| Formula | Space group | Functional | Remark | ΔHf [eV per atom] | measured |
|---|---|---|---|---|---|
| Hf₃SiSe₈ | C2/m | PET-MAD-S 1.6 (machine-learned potential) | - | -1.06 | - |
| HgInGaS4 | Aem2 | WC | doubtful: it includes the strain energy of another functional's geometry | -0.50 | - |
| Cu2HgPbTe4 | I-42m | PET-MAD-S 1.6 (machine-learned potential) | - | -0.16 | - |
| Al₃V₃As₈ | P6̄ | GGA-PBEsol | - | 0.09 | - |
| Nb3Zr2N5 | R-3m | LDA | - | -1.74 | - |
| HfVNb2N4 | Pmm2 | GGA-PBEsol | - | -1.42 | - |
| TiC | P6₃mc | PET-OMAD-S (machine-learned potential) | - | -0.32 | TiC (Fm-3m): formation enthalpy -184.5 kJ/mol (298 K) |
| InPbTe | R-3m | MACE-MPA-0 (machine-learned potential) | doubtful: it includes the strain energy of another functional's geometry | -0.10 | - |
| PbCd₂SeTe₂ | Cm | GGA-PBEsol | - | -0.34 | - |
| MnCo₂NiAl₄ | Cmmm | GGA-PBEsol | - | -0.52 | - |
| AlBNP | P3m1 | SevenNet-l3i5 (machine-learned potential) | doubtful: it includes the strain energy of another functional's geometry | -0.12 | - |
| NbWSi₄ | C2/m | PET-MAD-S 1.6 (machine-learned potential) | - | -0.38 | - |
| TiMoC | P3m1 | TPSS | - | -0.52 | - |
| K₂PdF₄ | I4/mmm | GGA-PBEsol | - | -2.09 | - |
| CrNiPt₂Cd₂ | R3m | PET-OMat-S (machine-learned potential) | not the ground state | 0.23 | - |
| SbB5N6 | Cm | PET-MAD-S 1.6 (machine-learned potential) | doubtful: it includes the strain energy of another functional's geometry | -1.01 | - |
| HfTi₃N₄Cl₄ | Cmm2 | LDA | doubtful: it includes the strain energy of another functional's geometry | -1.93 | - |
| NaAgB₂Te₄ | I422 | GGA-PBEsol | - | 0.10 | - |
| Hf3Co3GeSi2 | P-62m | GGA-PBE | - | -0.73 | - |
| BiIn₃SeTe₅ | Cm | PBE+D3(BJ) | - | -0.24 | - |
| PdTl₂Si₂ | P3̄m1 | PET-OMAD-S (machine-learned potential) | - | 0.15 | - |
| Mn₂OSe | I4̄m2 | GGA-PBE | not the ground state; doubtful: it includes the strain energy of another functional's geometry | -0.56 | - |
| Cu₃NbO₄ | P4̄3m | MACE-MPA-0+D3(BJ) (machine-learned potential) | - | -0.79 | - |
| Pd2Ni2PtSi3 | Pm | PET-OMat-S (machine-learned potential) | - | -0.41 | - |
| Pb₂ScNbO₆ | Pmm2 | SevenNet-0 (machine-learned potential) | - | -2.29 | - |
| Li3Sb | P4/mmm | GGA-PBEsol | - | -0.46 | - |
| MgCdZn3Se5 | R3m | GGA-PBE | - | -0.78 | - |
| rock salt SnSb | - | GGA-PBEsol | - | -0.04 | - |
| InGaAl2O6 | Cm | GGA-PBE | doubtful: it includes the strain energy of another functional's geometry | -2.18 | - |
| ReSSe | P-6m2 | r²SCAN | doubtful: it includes the strain energy of another functional's geometry | -0.22 | - |
| AgCu₄Al₅ | C2/m | GGA-PBE | - | -0.17 | - |
| MnP-type IrSi | Pnma | LDA | - | -0.72 | formation enthalpy -134 kJ/mol (298 K) |